Formula; Symmetry; System; Theory; Remark; Formation enthalpy [eV/atom]
SnIn2Cd2Sr8Si3; Fmm2, #42; -; PET-OMAD-S (machine-learned potential); -; -0.43
Ba4As2Se; Fd-3m, #227; -; DFT-HSE06; -; -1.50
AuAg2RbSe2; C2/m, #12; -; DFT-HSE06; -; -0.54
Mg4HgCdS4Se2; Pm, #6; -; DFT-r2SCAN; -; -1.23
Pt3AgSr12; R-3, #148; -; DFT-r2SCAN; -; -0.46
LuHCl; R-3m, #166; -; rVV10; -; -1.46
ReWS3Se; Cm, #8; free-standing 2D crystal, 1L; HSE06+D3(BJ); doubtful: it includes the strain energy of another functional's geometry; -0.47
ReVMo2S8; Imm2, #44; -; r2SCAN+rVV10; doubtful: it includes the strain energy of another functional's geometry; -1.03
NiSeS; R-3m; sheet, 1 layer; rVV10; -; -0.24
Cu2ScMg; P63/mmc, #194; -; DFT (LDA); doubtful: it includes the strain energy of another functional's geometry; -0.18
Ti2NiSi2; P4/mbm; -; DFT-r2SCAN; -; -0.77
Sc4MgC2S; P-6m2, #187; -; SCAN+rVV10; doubtful: it includes the strain energy of another functional's geometry; -1.02